interstitial H atom in the vicinity of the a-HfO2/a-InGaZnO4 interface, host a-HfO2, depth from interface 1: 1.7 Å, bonded neighbors: 1 O at q = +1, 1 O at q = -1 | HISS (remark: one site in one model; shallow levels aren't counted) | Fermi-level-independent charge state in the band gap of amorphous InGaZnO4 1 e
near-interface Sn_Ga in a-SiO2/a-InGaZnO4 (model 2), 3.9 Å deep in a-InGaZnO4, measured from interface 1 | TASK (remark: one site in one model; shallow levels aren't counted) | Fermi-level-independent charge state in the band gap of amorphous InGaZnO4 1 e
an O vacancy with added F near the interface of amorphous Al2O3 on amorphous InGaZnO4, 1.5 Å into the amorphous InGaZnO4 from interface 1 | HSE06 (remark: one site in one model; shallow levels aren't counted) | Fermi-level-independent charge state in the band gap of amorphous InGaZnO4 1 e